When gaseous As(O)H2 (name: dihydridooxoarsenic) is calculated with binary-encounter-Bethe (BEB) theory on Hartree-Fock orbitals with an ωB97M-V threshold (remark: not checked against measurements; its ionization threshold is unsure), the peak total electron-impact ionisation cross-section is 5.44 Å² and the incident electron energy at maximum ionization cross section is 73 eV.
We ran binary-encounter-Bethe (BEB) theory on Hartree-Fock orbitals with an ωB97M-V threshold on gaseous NbFCl4 (name: tetrachlorofluoroniobium) (remark: not checked against measurements; Hartree-Fock's electronic state may differ from DFT's) and found that its peak total electron-impact ionisation cross-section is 15.8 Å² and its incident electron energy at maximum ionization cross section is 78 eV.
When gaseous AlMe2(O2CH) (name: (formato)dimethylaluminium) is calculated with binary-encounter-Bethe (BEB) theory on Hartree-Fock orbitals with an ωB97M-V threshold (remark: not checked against measurements), the peak total electron-impact ionisation cross-section is 12.7 Å² and the incident electron energy at maximum ionization cross section is 80 eV.
When gaseous Si(iBu)F2 (name: difluoro(isobutyl)silicon) is calculated with binary-encounter-Bethe (BEB) theory on Hartree-Fock orbitals with an ωB97M-V threshold (remark: not checked against measurements), the peak total electron-impact ionisation cross-section is 14.4 Å² and the incident electron energy at maximum ionization cross section is 84 eV.
We ran binary-encounter-Bethe (BEB) theory on Hartree-Fock orbitals with an ωB97M-V threshold on gaseous BH3(OMe2) (name: (dimethyl ether)trihydridoboron) (remark: not checked against measurements) and found that its peak total electron-impact ionisation cross-section is 10.1 Å² and its incident electron energy at maximum ionization cross section is 76 eV.
We ran binary-encounter-Bethe (BEB) theory on Hartree-Fock orbitals with an ωB97M-V threshold on gaseous Ir(C2H4)(CO) (name: carbonyl(ethylene)iridium) (remark: not checked against measurements; Hartree-Fock's electronic state may differ from DFT's) and found that its peak total electron-impact ionisation cross-section is 14.1 Å² and its incident electron energy at maximum ionization cross section is 76 eV.
We ran binary-encounter-Bethe (BEB) theory on Hartree-Fock orbitals with an ωB97M-V threshold on gaseous SnMe3(OSiH3) (name: trimethyl(siloxo)tin) (remark: not checked against measurements) and found that its peak total electron-impact ionisation cross-section is 17.6 Å² and its incident electron energy at maximum ionization cross section is 72 eV.
We ran binary-encounter-Bethe (BEB) theory on Hartree-Fock orbitals with an ωB97M-V threshold on gaseous MnH(CO) (name: carbonylhydridomanganese) (remark: not checked against measurements; Hartree-Fock's electronic state may differ from DFT's) and found that its peak total electron-impact ionisation cross-section is 6.58 Å² and its incident electron energy at maximum ionization cross section is 82 eV.
We ran binary-encounter-Bethe (BEB) theory on Hartree-Fock orbitals with an ωB97M-V threshold on gaseous AuMe(C2H4) (name: (ethylene)(methyl)gold) (remark: not checked against measurements; Hartree-Fock's electronic state may differ from DFT's) and found that its peak total electron-impact ionisation cross-section is 14.1 Å² and its incident electron energy at maximum ionization cross section is 76 eV.
When gaseous Zr(SH)4 (name: tetrakis(sulfanyl)zirconium) is calculated with binary-encounter-Bethe (BEB) theory on Hartree-Fock orbitals with an ωB97M-V threshold (remark: not checked against measurements; Hartree-Fock's electronic state may differ from DFT's), the peak total electron-impact ionisation cross-section is 19.4 Å² and the incident electron energy at maximum ionization cross section is 63 eV.
When gaseous InF3(py) (name: trifluoro(pyridine)indium) is calculated with binary-encounter-Bethe (BEB) theory on Hartree-Fock orbitals with an ωB97M-V threshold (remark: not checked against measurements), the peak total electron-impact ionisation cross-section is 16.5 Å² and the incident electron energy at maximum ionization cross section is 98 eV.
We ran binary-encounter-Bethe (BEB) theory on Hartree-Fock orbitals with an ωB97M-V threshold on gaseous YH(vinyl)2 (name: hydridodivinylyttrium) (remark: not checked against measurements; Hartree-Fock's electronic state may differ from DFT's) and found that its peak total electron-impact ionisation cross-section is 14.8 Å² and its incident electron energy at maximum ionization cross section is 68 eV.
When gaseous BHMe (name: hydrido(methyl)boron) is calculated with binary-encounter-Bethe (BEB) theory on Hartree-Fock orbitals with an ωB97M-V threshold (remark: not checked against measurements), the peak total electron-impact ionisation cross-section is 5.60 Å² and the incident electron energy at maximum ionization cross section is 68 eV.
We ran binary-encounter-Bethe (BEB) theory on Hartree-Fock orbitals with an ωB97M-V threshold on gaseous In(MeCp)Me2 (name: dimethyl(methylcyclopentadienyl)indium) (remark: not checked against measurements) and found that its peak total electron-impact ionisation cross-section is 23.9 Å² and its incident electron energy at maximum ionization cross section is 73 eV.
We ran binary-encounter-Bethe (BEB) theory on Hartree-Fock orbitals with an ωB97M-V threshold on gaseous SnCl3(OCH2CF3) (name: trichloro(2,2,2-trifluoroethoxo)tin) (remark: not checked against measurements) and found that its peak total electron-impact ionisation cross-section is 18.8 Å² and its incident electron energy at maximum ionization cross section is 86 eV.
We ran binary-encounter-Bethe (BEB) theory on Hartree-Fock orbitals with an ωB97M-V threshold on gaseous YCl2I (name: dichloroiodoyttrium) (remark: not checked against measurements; Hartree-Fock's electronic state may differ from DFT's) and found that its peak total electron-impact ionisation cross-section is 15.1 Å² and its incident electron energy at maximum ionization cross section is 62 eV.
When gaseous Ge(NCO)4 (name: tetrakis(isocyanato)germane) is calculated with binary-encounter-Bethe (BEB) theory on Hartree-Fock orbitals with an ωB97M-V threshold (remark: not checked against measurements), the peak total electron-impact ionisation cross-section is 17.3 Å² and the incident electron energy at maximum ionization cross section is 96 eV.
We ran binary-encounter-Bethe (BEB) theory on Hartree-Fock orbitals with an ωB97M-V threshold on gaseous SiMeBr3 (name: tribromo(methyl)silane) (remark: not checked against measurements) and found that its peak total electron-impact ionisation cross-section is 16.8 Å² and its incident electron energy at maximum ionization cross section is 65 eV.
We ran binary-encounter-Bethe (BEB) theory on Hartree-Fock orbitals with an ωB97M-V threshold on gaseous MoCp2Cl (name: chlorobis(cyclopentadienyl)molybdenum) (remark: not checked against measurements; its ionization threshold is unsure; Hartree-Fock's electronic state may differ from DFT's) and found that its peak total electron-impact ionisation cross-section is 29.8 Å² and its incident electron energy at maximum ionization cross section is 72 eV.
When gaseous Ti(SiH3)4 (name: tetrakis(silyl)titanium) is calculated with binary-encounter-Bethe (BEB) theory on Hartree-Fock orbitals with an ωB97M-V threshold (remark: not checked against measurements; Hartree-Fock's electronic state may differ from DFT's), the peak total electron-impact ionisation cross-section is 22.5 Å² and the incident electron energy at maximum ionization cross section is 60 eV.
We ran binary-encounter-Bethe (BEB) theory on Hartree-Fock orbitals with an ωB97M-V threshold on gaseous 2-C4F6 (name: hexafluoro-2-butyne) and found that its peak total electron-impact ionisation cross-section is 10.9 Å².
When gaseous TiBr3 (name: titanium tribromide) is calculated with binary-encounter-Bethe (BEB) theory on Hartree-Fock orbitals with an ωB97M-V threshold (remark: not checked against measurements; its ionization threshold is unsure; Hartree-Fock's electronic state may differ from DFT's), the peak total electron-impact ionisation cross-section is 14.5 Å² and the incident electron energy at maximum ionization cross section is 64 eV.
We ran binary-encounter-Bethe (BEB) theory on Hartree-Fock orbitals with an ωB97M-V threshold on gaseous HfH2F (name: fluorodihydridohafnium) (remark: not checked against measurements; Hartree-Fock's electronic state may differ from DFT's; a structure keeps a stray imaginary mode) and found that its peak total electron-impact ionisation cross-section is 6.35 Å² and its incident electron energy at maximum ionization cross section is 71 eV.
When gaseous POF3 (name: phosphoryl fluoride) is calculated with binary-encounter-Bethe (BEB) theory on Hartree-Fock orbitals with an ωB97M-V threshold (remark: not checked against measurements), the peak total electron-impact ionisation cross-section is 6.12 Å² and the incident electron energy at maximum ionization cross section is 117 eV.